{"compound": "Al₅N₄As", "space_group": "Imm2, No. 44", "method": "DFT-PBEsol", "formation energy [eV/atom]": -1.07}
{"compound": "CaMgHf₂O₆", "space_group": "Imm2, No. 44", "method": "DFT-r2SCAN", "formation energy [eV/atom]": -3.46}
{"compound": "SrTi2Ir3", "space_group": "P4/mmm", "method": "DFT-PBEsol", "formation energy [eV/atom]": -0.60}
{"compound": "Sr₂ZnO₃", "space_group": "Immm, No. 71", "method": "DFT-r2SCAN", "formation energy [eV/atom]": -2.38}
{"compound": "In2Al3AsBi4", "space_group": "R3m", "method": "DFT-r2SCAN", "formation energy [eV/atom]": -0.06}
{"compound": "CsTl₂InBr₄", "space_group": "P2/m, No. 10", "method": "PET-MAD-S 1.6 (machine-learned potential)", "formation energy [eV/atom]": -1.26}
{"compound": "Mn₅Hg₃S₈", "space_group": "P3m1, No. 156", "method": "WC", "remark": "not the ground state; doubtful: it includes the strain energy of another functional's geometry", "formation energy [eV/atom]": -0.41}
{"compound": "SrMgTiPt₂", "space_group": "I4̄m2, No. 119", "method": "r2SCAN+SOC", "formation energy [eV/atom]": -0.81}